Task: estimate the r2SCAN+rVV10 result for a (110)-oriented LiRhAl2 surface (Fm-3m).
Answer: E_vac − E_F 4.19 eV